Simulation summary

Formula & Space group & Case & Method & Remark & Result \\
\hline
Si(100)-(2×1), with one H on each dimer atom & - & band of the C-C stretch of CH bonded to two C and Hf (mixed with the bend of CH bonded to two C and Hf; C-C stretch of CH3 bonded to C; the highest in wavenumber of 3 such; 2 modes per cell) at the reacting site after the step Si-H* + Hf(MeCp)2Me(OMe) → Si-Hf(MeCp)2(OMe)* + CH4, 1.2 nm² cell & r²SCAN+rVV10 & the product may have lower forms & intensity-weighted average harmonic wavenumber 1524 cm⁻¹; harmonic wavenumber ν̃ of the deuterated analogue (D instead of H) 1484 cm⁻¹ \\
α-cristobalite SiO$_{2}$(101) slab bearing 4.9 single silanols (≡Si-OH) per square nanometer of surface & - & band of the O-H stretch of OH bonded to Si (one mode per cell) at the reacting site before the step O-SiH2I* + H2O → O-SiH2(OH)* + HI (earlier: SiH2I2 binds at O-H and loses I as HI), 1.6 nm² surface cell & DFT (PBEsol) & such values missed their lab check in r2SCAN+rVV10 & harmonic vibrational frequency 3735 cm⁻¹ \\
Mo(110) with no preadsorbed species & - & band of the C-C stretch of CH bonded to two C and two Mo (mixed with the bend of CH bonded to two C and three Mo; bend of CH bonded to two C and two Mo; one mode per cell) at the reacting site after the step Pt(MeCp)Me3 → Pt(MeCp)Me2* + Me*, 1.1 nm² surface cell & r²SCAN+rVV10 & such values missed their lab check in r2SCAN+rVV10; other bonds also changed, which the equation doesn't show; the product may have lower forms & harmonic vibrational frequency 881 cm⁻¹ \\
(0001) face of beta-Si$_{3}$N$_{4}$ carrying 6.0 NH$_{2}$ sites and 6.0 NH sites per nm² & - & band of the C-H stretch of CH bonded to two C (5 modes per cell) at the reacting site after the step N-H* + SiPh(OMe)3 → N-SiPh(OMe)2* + MeOH, 1.5 nm² surface cell & DFT (PBEsol) & such values missed their lab check in r2SCAN+rVV10; the product may have lower forms & intensity-weighted average harmonic wavenumber 3090 cm⁻¹ \\
bare p(2x2) Ge(100) slab with buckled Ge–Ge dimers & - & band of the Mo-Cl stretch of Cl bonded to Mo (one mode per cell) at the reacting site after the step MoO2Cl2 → MoO2Cl* + Cl*, 1.3 nm² surface cell & DFT (PBEsol) & the product may have lower forms & harmonic vibrational frequency 405 cm⁻¹ \\
hydroxylated monoclinic ZrO$_{2}$(001) (bridging OH density 7.5 nm⁻²) & - & gain peak (mostly the antisymmetric deformation of CH3 bonded to Si) in the infrared difference spectrum (after less before, reacting groups only, field normal to the surface, 20 cm-1 line width) of the step O-H* + SiMe3(NMe2) → O-SiMe3* + HNMe2, 1.1 nm² surface cell & r²SCAN+rVV10 & such values missed their lab check in r2SCAN+rVV10; the product may have lower forms & harmonic vibrational frequency 1464 cm⁻¹ \\
beta-Ga$_{2}$O$_{3}$ & C2/m & In$_{Ga}$–Si$_{Ga}$ center, charge +1, at a 6-fold site of Ga and a 4-fold site of Ga, C1 symmetry, local vibrational mode: the highest of 4, mainly a stretch of O-Si & RPBE at r²SCAN's lattice & its lab check passed, but had no case like this & harmonic frequency 896 cm⁻¹ \\
bare Ru(0001) & - & band of the C-H stretch of CH bonded to two C and Ru (the lower in wavenumber of 2 such; 4 modes per cell) at the reacting site after the step RuCp2 → Ru(C5H5)* + C5H5*, 1.0 nm² cell & DFT (PBEsol) & such values missed their lab check in r2SCAN+rVV10; the product may have lower forms & intensity-weighted average harmonic wavenumber 3086 cm⁻¹ \\